DFT results

HSE06@PBE run on Mg2GeSiN4 [I-4], at 10 GPa finished: calculated direct band gap = 4.871 eV
DFT (LDA) run on Nb3Sb [Pm-3n], (001) biaxial strain, ε = -2.4% (remark: doubtful) finished: electronic DOS in a window of about ±0.2 eV centered on the Fermi energy = 0.459 states/eV per atom